- Rb2V3O8 (space group P4bm): HSE06 electronic permittivity 3.10, refractive index 1.76, birefringence 0.198, reflectance below the gap 0.076, electronic polarisability 21.9 Å³ per formula unit
- Ba3SrMg4F16 (space group Cm): HSE06 electronic permittivity 2.14, refractive index 1.46, birefringence 0.027, reflectance below the gap 0.035, electronic polarisability 22.4 Å³ per formula unit
- Ag2AlSbTe4 (space group I-4): HSE06 electronic permittivity 9.95, refractive index 3.15, birefringence 0.033, reflectance below the gap 0.269, electronic polarisability 47.8 Å³ per formula unit
- LiBiO2 (space group P4/nmm): HSE06 electronic permittivity 6.36, refractive index 2.52, birefringence 0.747, reflectance below the gap 0.187, electronic polarisability 8.40 Å³ per formula unit
- K2PdAs2 (space group Cmcm): HSE06 electronic permittivity 7.13, refractive index 2.67, birefringence 0.581, reflectance below the gap 0.207, electronic polarisability 22.0 Å³ per formula unit
- CaCuScSeS2 (space group Cmcm): r²SCAN electronic permittivity 7.32, ionic permittivity 12.4, refractive index 2.71, birefringence 0.333, reflectance below the gap 0.212, electronic polarisability 19.6 Å³ per formula unit
- MgZn2(AsO4)2 (space group P21/c): r²SCAN electronic permittivity 2.96, ionic permittivity 4.51, refractive index 1.72, birefringence 0.055, reflectance below the gap 0.070, electronic polarisability 16.2 Å³ per formula unit
- MnNbF6 (space group Fm-3m): r2SCAN+U and HSE06 (remark: has imaginary modes) electronic permittivity 2.10, refractive index 1.45, birefringence 0.000, reflectance below the gap 0.034, electronic polarisability 8.80 Å³ per formula unit, highest polar longitudinal frequency 656 cm-1
- La4PtO7 (space group C2/m): HSE06 electronic permittivity 4.64, refractive index 2.15, birefringence 0.154, reflectance below the gap 0.134, electronic polarisability 24.4 Å³ per formula unit
- Li2Ba3V2O7Cl4 (space group C2/m): HSE06 electronic permittivity 3.13, refractive index 1.77, birefringence 0.041, reflectance below the gap 0.077, electronic polarisability 33.2 Å³ per formula unit
- Ba2HfTiN4 (space group P4mm): HSE06 electronic permittivity 6.36, refractive index 2.52, birefringence 0.068, reflectance below the gap 0.187, electronic polarisability 20.7 Å³ per formula unit
- Se3S2 (space group Cc): r2SCAN and r2SCAN+rVV10 electronic permittivity 5.32, ionic permittivity 0.37, refractive index 2.31, birefringence 0.555, reflectance below the gap 0.156, electronic polarisability 22.9 Å³ per formula unit
- gamma-lithium thiophosphate: HSE06 electronic permittivity 3.77, refractive index 1.94, birefringence 0.024, reflectance below the gap 0.103, electronic polarisability 18.0 Å³ per formula unit
- Ba6Te3Se2S (space group C2/m): HSE06 electronic permittivity 4.95, refractive index 2.23, birefringence 0.007, reflectance below the gap 0.144, electronic polarisability 63.3 Å³ per formula unit
- Bi14WO24 (space group P1): HSE06 electronic permittivity 4.86, refractive index 2.21, birefringence 0.021, reflectance below the gap 0.141, electronic polarisability 89.6 Å³ per formula unit
- Mg6Se5S (space group C2/m): HSE06 electronic permittivity 5.69, refractive index 2.39, birefringence 0.004, reflectance below the gap 0.168, electronic polarisability 35.0 Å³ per formula unit
- witherite (BaCO3) (space group Pnma): HSE06 electronic permittivity 2.62, refractive index 1.62, birefringence 0.146, reflectance below the gap 0.056, electronic polarisability 6.38 Å³ per formula unit [experiment: refractive index = 1.62 (aragonite type, average over the principal directions), size of the birefringence = 0.148 (witherite, single crystal, at 589 nm)]
- Zn2Si2SbAs3 (space group C2): HSE06 electronic permittivity 11.1, refractive index 3.34, birefringence 0.087, reflectance below the gap 0.290, electronic polarisability 33.7 Å³ per formula unit
- ZnInRhO4 (space group Imma): r²SCAN electronic permittivity 5.33, ionic permittivity 5.55, refractive index 2.31, birefringence 0.131, reflectance below the gap 0.156, electronic polarisability 11.7 Å³ per formula unit
- Sr2LaWO6 (space group C2/m): HSE06 electronic permittivity 4.29, refractive index 2.07, birefringence 0.068, reflectance below the gap 0.122, electronic polarisability 18.8 Å³ per formula unit
- BaHgSnS4 (space group Ama2): HSE06 electronic permittivity 5.13, refractive index 2.27, birefringence 0.298, reflectance below the gap 0.150, electronic polarisability 27.0 Å³ per formula unit
- LiFe2F6 (space group P42nm): r2SCAN+U and HSE06 electronic permittivity 2.53, ionic permittivity 5.09, refractive index 1.59, birefringence 0.098, reflectance below the gap 0.052, electronic polarisability 8.16 Å³ per formula unit
- double perovskite Ca2FeSbO6: r2SCAN+U and HSE06 electronic permittivity 4.21, ionic permittivity 14.9, refractive index 2.05, birefringence 0.017, reflectance below the gap 0.119, electronic polarisability 14.4 Å³ per formula unit
- SrAl2As2 (space group R-3m): r2SCAN and r2SCAN+rVV10 electronic permittivity 9.81, ionic permittivity 4.28, refractive index 3.13, birefringence 0.101, reflectance below the gap 0.266, electronic polarisability 21.9 Å³ per formula unit
- ZnTe (zinc telluride) (space group P63mc): HSE06 electronic permittivity 7.31, refractive index 2.70, birefringence 0.006, reflectance below the gap 0.211, electronic polarisability 9.09 Å³ per formula unit [experiment: ZnTe (F-43m): electronic permittivity = 7.28 (300 K), refractive index = 2.79 (at 1000 nm, 298 K)]
- baryte (barium sulfate): r²SCAN electronic permittivity 2.73, ionic permittivity 8.26, refractive index 1.65, birefringence 0.015, reflectance below the gap 0.060, electronic polarisability 7.61 Å³ per formula unit [experiment: refractive index = 1.636 (barite, at 589 nm, single value), size of the birefringence = 0.012 (barytes, at 589 nm, gamma minus alpha)]
- SrCaAl4O8 (space group Imm2): HSE06 electronic permittivity 2.77, refractive index 1.66, birefringence 0.018, reflectance below the gap 0.062, electronic polarisability 15.7 Å³ per formula unit
- TlV3O6(SeO3)2 (space group P63): r²SCAN electronic permittivity 4.51, ionic permittivity 9.89, refractive index 2.12, birefringence 0.308, reflectance below the gap 0.129, electronic polarisability 32.6 Å³ per formula unit
- FeO (iron(II) oxide) (space group C2/m): PBEsol+U electronic permittivity 5.85, ionic permittivity 13.6, refractive index 2.42, birefringence 0.063, reflectance below the gap 0.172, electronic polarisability 3.00 Å³ per formula unit [experiment: FeO (Fm-3m): electronic permittivity = 11.13 (298 K, IR reflectivity), refractive index = 2.32 (at 589 nm, approximate value)]
- Sr3YCr2O8 (space group P1): r2SCAN+U and HSE06 electronic permittivity 4.56, ionic permittivity 14.1, refractive index 2.13, birefringence 0.170, reflectance below the gap 0.131, electronic polarisability 23.3 Å³ per formula unit
- Sr2HfSnO6 (space group P21/c): r²SCAN electronic permittivity 3.93, ionic permittivity 16.3, refractive index 1.98, birefringence 0.009, reflectance below the gap 0.109, electronic polarisability 15.9 Å³ per formula unit
- CrPTe (space group P213): HSE06 electronic permittivity 14.8, refractive index 3.84, birefringence 0.000, reflectance below the gap 0.344, electronic polarisability 11.9 Å³ per formula unit